Calculated properties

Within r2SCAN+rVV10, NiS(02-21) (R3m) on a ZnPtF6(01-12) (R-3) substrate (remark: this method failed a lab check: work of separation) is found to have a work of interfacial separation of 0.612 J/m².
Within r2SCAN+rVV10, I4/mcm Co2B(101) on Fm-3m Co(100) is found to have a work of interfacial separation of 4.69 J/m², a shortest nearest-neighbor distance across the interface of 2.04 Å and a contact potential Vc of 0.0367 eV.
Within r2SCAN+rVV10, Al(110) (Fm-3m) on a Ca3BiN(110) (Pm-3m) substrate (remark: this method failed a lab check: work of separation) is found to have a work of interfacial separation of 1.24 J/m².
Within r2SCAN+rVV10, Ho(10-10) (P63/mmc) on a Ta3S2(010) (Aem2) substrate is found to have a work of interfacial separation of 2.26 J/m², a shortest nearest-neighbor distance across the interface of 2.62 Å and a contact potential Vc of -1.43 eV.
SrHBr(001) (P4/nmm) on a CdSe(10-10) (P63mc) substrate was studied in r2SCAN+rVV10, where its work of interfacial separation equals 0.273 J/m², its shortest nearest-neighbor distance across the interface equals 3.42 Å and its interface dipole equals -0.0155 eV.
Within r2SCAN+rVV10, YPt2(110) (Fd-3m) on a Pd5B2(100) (C2/c) substrate is found to have a work of interfacial separation of 3.16 J/m² and a shortest nearest-neighbor distance across the interface of 2.62 Å.
Fm-3m TbTe(100) on Fm-3m MgO(100) was studied in r2SCAN+rVV10 (remark: this method failed a lab check: work of separation), where its work of interfacial separation equals 0.429 J/m².
Within r2SCAN+rVV10, Hf(0001) (P63/mmc) on a Ba3V2O8(01-15) (R-3m) substrate, coincidence cell 3 (remark: this method failed a lab check: work of separation) is found to have a work of interfacial separation of 2.18 J/m².
NdSe(100) (Fm-3m) on a RbLuSe2(0001) (R-3m) substrate was studied in r2SCAN+rVV10 (remark: this method failed a lab check: work of separation), where its work of interfacial separation equals 0.194 J/m².
Within r2SCAN+rVV10, Sn(110) (I41/amd) on a NiB(111) (Cmcm) substrate, coincidence cell 3 is found to have a work of interfacial separation of 1.72 J/m², a shortest nearest-neighbor distance across the interface of 2.41 Å and a contact potential Vc of -0.787 eV.
SrNb2O6(010) (P21/c) on a Cu2SiSe3(010) (Cc) substrate was studied in r2SCAN+rVV10, where its work of interfacial separation equals 0.688 J/m², its shortest nearest-neighbor distance across the interface equals 1.67 Å and its interface dipole equals -0.973 eV.
PbTe(100) (Fm-3m) on a BaS(100) (Fm-3m) substrate was studied in r2SCAN+rVV10, where its work of interfacial separation equals 0.704 J/m², its shortest nearest-neighbor distance across the interface equals 3.15 Å and its interface dipole equals 1.58 eV.